Calculated properties

crystal, symmetry, case, method, remark, ²⁷Al Fermi contact coupling A_iso [MHz], b(²⁷Al) = (A_∥ − A_iso)/2 [MHz]
wurtzite aluminum nitride, P63mc, "complex formed by a Mg substitutional on Al and a Ti substitutional on Al, charge -1, spin 1/2, about Cs symmetry, nucleus: Al with 4 N at 1.87 to 1.91 Å, 3.18 Å from the atom with the most spin, mean of 2 alike", HSE, the isotropic part lacks core polarization, 9.39, 0.94